compound; symmetry; theory; energy of formation [eV per atom]
Mn8Fe3H22; P-43m; r²SCAN; -0.05
Zn16Sn8Si8P31H; P1; r²SCAN; -0.30
NiGaSi; P4/nmm; r²SCAN; -0.38
CaNi2As2; I4/mmm; r²SCAN; -0.73